- Hf1 S1 Se1, 2D sheet, biaxial strain ε∥ = +1.6%: LDA EA 5.36 eV